DFT results

compound & case & functional & remark & activation energy from the adsorbed state [eV] & E_TS relative to the separated reactants [eV] & reverse barrier height measured from the adsorbed product state [eV] \\
\hline
hydroxylated m-HfO2(-111) with 2.3 terminal and 2.3 bridging OH per nm² & reaction O-H* + ZrBr4 → O-ZrBr3* + HBr (first ligand exchange), 1.31 nm² cell & HSE06-D3(BJ)//r²SCAN+rVV10 & r2SCAN+rVV10 missed its lab check on barriers; a barrierless path may exist; a higher saddle may lie on the way; a lower path may exist; other bonds change too & 1.49 & -1.95 & 0.32 \\